Computed values

crystal; case; method; remark; isotropic component of the ¹⁷⁷Hf hyperfine tensor [MHz]; ¹⁷⁷Hf anisotropic hyperfine parameter b (A∥ = a + 2b) [MHz]
monoclinic HfO2; Ba_Hf-W_Hf pair, charge -2, spin 1, about C1 symmetry, nucleus: Hf with 7 O at 2.05 to 2.25 Å, 3.46 Å from the atom with the most spin; PBEsol on HSE06 geometries; "hardly checked against measurements for such a metal; the isotropic part lacks core polarization"; 5.26; 0.19